Computed values

Compound & Symmetry & System & Method & Remark & Result \\
\hline
(11$\bar{2}$0)-oriented rhombohedral AlBiO$_{3}$ surface & R3c & - & r2SCAN+rVV10 & perhaps lowered by a distortion & surface energy 1.3 J/m² \\
Ti3VN4 & Pm-3m & - & r2SCAN & - & calculated bandgap energy 0.0 eV \\
wurtzite-stannite copper zinc germanium sulfide & Pmn2$_{1}$ & temperature: 600, bands: hse06, carriers: holes, doping: 19 & strained cells' stresses (r2SCAN) & - & longitudinal modulus used as AMSET input 132 GPa \\
(201)-oriented TiZr$_{3}$N$_{4}$ surface & Cmmm & - & r2SCAN & - & work function Φ 2.2 eV \\
Cu$_{6}$GdLiO$_{8}$ & P2/m & - & r2SCAN+U & - & maximum atomic magnetic moment μ$_{max}$ 6.86 μB; spontaneous magnetization 0.00 T; energy by which FM order is favored over the best competing order -69 meV per magnetic atom \\
NaInS2 & I-42d & - & perturbation theory (r2SCAN) & - & high-frequency dielectric constant used as input to AMSET 4.3 \\
(010)-oriented AuPd$_{2}$Ti$_{2}$ surface & Cmcm & - & PBEsol & - & surface energy 1.7 J/m² \\
Hf$_{3}$SiC$_{2}$ & P6$_{3}$/mmc & - & r2SCAN & - & ΔE$_{f}$ -1.0 eV/atom \\
Sr$_{3}$SiO & Pnma & - & BSE on r2SCAN & - & linear dichroism at the O 1s absorption edge 0.233 Mb; BSE core-exciton binding energy of the first O K-edge peak -1.6 eV \\
hexagonal titanium diboride & - & - & r2SCAN & - & ρ(300 K) for 8 nm × 8 nm wire (r2SCAN, SOC-corrected where applicable) 30.1 μΩ-cm; τ$_{Drude}$ (300 K, r2SCAN, SOC-corrected where applicable) 51.6 fs; ρ$_{ph}$(77 K) from Ziman's formula (r2SCAN, with any SOC correction) 0.18 μΩ-cm; plasma frequency (r2SCAN, with any SOC correction) 3.76 eV; r2SCAN phonon-limited temperature coefficient of resistivity α at 300 K with any correction for spin-orbit coupling 0.551 % per K; resistivity anisotropy ρ$_{max}$/ρ$_{min}$ 1.28 \\
Al$_{5}$GaFe$_{10}$ & I422 & - & r2SCAN+DMFT at 600 K with a fixed double counting, paramagnetic, from the conductivity under 0.5 eV & - & effective plasma frequency ω$_{p}$ from the DMFT optical spectral weight below 0.5 eV 3.59 eV \\
Ge$_{2}$SbTe$_{4}$ & C2/m & - & r2SCAN+rVV10 & - & intermediate principal plasma energy normalized to the largest 0.89; planar-surface α$_{s}$ 45 %; daylight transmittance at a film thickness of 200 nm 0.00 %; Q$_{LSP}$ (−ε′/ε″) at 555 nm 0.00; reflectance R at λ = 555 nm 59 %; reflectance difference between polarizations at 555 nm 9 points \\